DFT results

formula, space group, system, theory, remark, result
V₃Mn₆Al₂Ga, Immm, -, r2SCAN+rVV10, doubtful, DOS near EF (about ±0.4 eV) 0.449 states/eV per atom; spin polarisation near the Fermi level 11.39 %; highest spin magnetic moment among all atomic sites 3.395 μ_B
ordered WTiS₃.₅Se₀.₅, P3m1, -, DFT-LDA, -, DOS near EF (about ±0.4 eV) 0.294 states/eV per atom
Y₃PdAg₂, P4/mmm, -, WC, -, DOS near EF (about ±0.4 eV) 0.759 states/eV per atom
TiMoGeC₃, P3m1, (0001) in-plane biaxial strain of -0.8%, DFT (PBEsol), -, DOS near EF (about ±0.4 eV) 0.187 states/eV per atom; total energy per atom referenced to zero strain 1.795 meV/atom; mean in-plane normal stress in the tension-positive convention -2.872 GPa
KInS, Pnma, -, r2SCAN meta-GGA, -, DOS near EF (about ±0.4 eV) 0.169 states/eV per atom
Sr₂AgAuCu₂Si₄, C222, -, HSE06 hybrid DFT, -, DOS near EF (about ±0.4 eV) 0.266 states/eV per atom; modulus of rigidity (Hill average) 50.63 GPa; E_VRH 126.6 GPa; ω_max(Γ) of the simulation cell 385.8 cm^-1; formation energy referenced to the I4̄m2 phases of SrAuCuSi₂ and SrAgCuSi₂ -1.192 meV/atom; Poisson's ratio (Voigt–Reuss–Hill average) 0.250
LuSnO₂, C2/m, -, r2SCAN meta-GGA, -, DOS near EF (about ±0.4 eV) 0.126 states/eV per atom; ω_max(Γ) of the simulation cell 571.0 cm^-1
Nb6C2ON3, Cm, -2.4% biaxial strain in the (001) plane, r2SCAN+SOC, -, DOS near EF (about ±0.4 eV) 0.147 states/eV per atom; total energy per atom referenced to zero strain 24.36 meV/atom; mean in-plane normal stress in the tension-positive convention -14.37 GPa
ordered ZrNbAl₀.₅Ga₀.₅, Cmcm, -, mBEEF, -, DOS near EF (about ±0.4 eV) 0.779 states/eV per atom
Gd5YAg4Al2, I4/mmm, -, DFT (PBEsol), -, DOS near EF (about ±0.4 eV) 1.274 states/eV per atom; spin polarisation near the Fermi level -32.35 %; modulus of rigidity (Hill average) 27.20 GPa; E_VRH 71.85 GPa; ω_max(Γ) of the simulation cell 241.9 cm^-1; highest spin magnetic moment among all atomic sites 7.090 μ_B
BaSrMn2Sn2Sb2, Amm2, -, r2SCAN meta-GGA, -, DOS near EF (about ±0.4 eV) 0.454 states/eV per atom; spin polarisation near the Fermi level -10.57 %; ω_max(Γ) of the simulation cell 193.5 cm^-1; highest spin magnetic moment among all atomic sites 4.275 μ_B; formation energy referenced to the Cmcm phases of BaMnSnSb and SrMnSnSb 2.757 meV/atom
ZrWSn₂S₈, C2/m, -, HSE06 hybrid DFT, -, DOS near EF (about ±0.4 eV) 0.268 states/eV per atom